Simulation summary

trigonal MgCO3 (P321), neutral vacancy on the Mg sublattice (VMg) (site 1 of 2), relative to the pure elements, supercell of 45 atoms by MACE-MPA-0 (machine-learned potential) -> E_f 7.24 eV
tetragonal MgLa2Ge2 (P4/mbm), neutral vacancy on the Ge sublattice (VGe), relative to the pure elements, supercell of 30 atoms by mBEEF (remark: doubtful: it includes the strain energy of another functional's geometry) -> E_f 2.26 eV
orthorhombic NbWTi2O8 (Cmm2), neutral vacancy on the Ti sublattice (VTi) (site 2 of 2), relative to the pure elements, supercell of 24 atoms by r²SCAN+rVV10 -> E_f 3.81 eV
rhombohedral KLa2TaO6 (R3), neutral vacancy on the O sublattice (VO) (3-fold site), relative to the pure elements, supercell of 30 atoms by r²SCAN+D3(BJ) (remark: doubtful: the cell isn't fully relaxed) -> E_f 6.62 eV
trigonal AuCu2Sn3 (P-3m1), neutral native Au interstitial (Au_i), relative to the pure elements, supercell of 36 atoms by HSE06 hybrid DFT (remark: doubtful: it includes the strain energy of another functional's geometry) -> E_f 0.27 eV
Ti4SiC2As (P-6m2), neutral Si interstitial, 32-atom cell, from the pure elements by DFT (PBEsol) -> E_f 0.76 eV
tetragonal ordered Ga0.8Al0.2Sb (I-4m2), neutral vacancy on the Al sublattice (VAl), relative to the pure elements, supercell of 50 atoms by r²SCAN+SOC (remark: doubtful: it includes the strain energy of another functional's geometry) -> E_f 2.71 eV
orthorhombic ordered Hf0.5Zr1.5N (Cmmm), neutral vacancy on the N sublattice (VN) (site 1 of 3), relative to the pure elements, supercell of 24 atoms by BEEF-vdW (remark: doubtful: it includes the strain energy of another functional's geometry) -> E_f 3.97 eV
HfZr3Se8 (R-3m), neutral Li interstitial, 24-atom cell, from the pure elements by r²SCAN+D3(BJ) -> E_f -1.89 eV
hexagonal Sc4SbS3 (P63/mmc), neutral vacancy on the Sc sublattice (VSc) (next to 6 S), relative to the pure elements, supercell of 48 atoms by PET-OMAD-S (machine-learned potential) -> E_f 1.94 eV
Ba2Sr7 (P-3m1), neutral Sr vacancy (next to 3 Ba and 5 Sr), 36-atom cell, Ba-rich by DFT (PBEsol) -> E_f 0.96 eV
rhombohedral Sc2NiZn3 (R-3m), neutral Sc-on-Ni antisite defect (ScNi), relative to the pure elements, supercell of 24 atoms by WC (remark: doubtful: it includes the strain energy of another functional's geometry) -> E_f 0.80 eV